DFT results

| formula | symmetry | functional | result | measured |
|---|---|---|---|---|
| Pt₄Ni₅Co₁₀Ge | #123 | r2SCAN | density 12.09 g/cm³; energy above competing phases 45 meV/atom; cohesive energy 4.95 eV/atom; states at Fermi level 0.77 per eV per atom | - |
| FeV | #227 | OFR2 | largest atomic moment 1.84 μB; magnetisation 0.50 T; size of the spin polarisation at Fermi level 27 %; lead of parallel spins over the best other order 52 meV per magnetic atom | FeV (CsCl type, ordered, Pm-3m): ordered moment 1.14 μB (for Fe, approximate, derived from sublattice moments of 80% ordered sample); FeV (CuZn type, Pm-3m): saturation moment per atom 0.49 μB (0 K, ordered state) |
| Fe2SnGe | P-3m1 | r2SCAN | density 7.21 g/cm³; energy above competing phases 87 meV/atom; cohesive energy 4.08 eV/atom; states at Fermi level 0.42 per eV per atom | - |
| ZrMnPbO₅ | #55 | r²SCAN+U+rVV10 | volume 13 Å³ per atom | - |
| CuLaSeS | #59 | r2SCAN | magnetic moment 0.0 μB per atom | - |
| Mg4W2O9 | C2/c | r²SCAN+U | density 6.30 g/cm³; energy above competing phases 64 meV/atom | - |
| RuScAg₂O₅ | #12 | r2SCAN | density 6.39 g/cm³; energy above competing phases 14 meV/atom; cohesive energy 4.90 eV/atom; states at Fermi level 0.07 per eV per atom | - |
| MoNbZrS₅ | #1 | r²SCAN+rVV10 | density 4.89 g/cm³; energy above competing phases 14 meV/atom; cohesive energy 5.65 eV/atom | - |
| Fe₂SBr₂ | #12 | r²SCAN+rVV10 | density 4.50 g/cm³; energy above competing phases 19 meV/atom; cohesive energy 3.79 eV/atom; states at Fermi level 0.26 per eV per atom | - |
| Ag2InAs | F-43m | r²SCAN+rVV10 | formation energy 0.2 eV per atom | - |
| AgHf2O3(BO3) | P21/c | r2SCAN | magnetic moment 0.0 μB per atom | - |
| Bi₅Ga₃ | #164 | r²SCAN+rVV10 | density 8.03 g/cm³; energy above competing phases 10 meV/atom; cohesive energy 2.72 eV/atom; states at Fermi level 0.13 per eV per atom | - |